Calculated properties

ZnHg2TeSe2 in Cmc21, No. 36 by HSE → computed electronic band gap 0.62 eV
MoPt2Pd2 in C2/m by GGA-PBEsol → computed electronic band gap 0.00 eV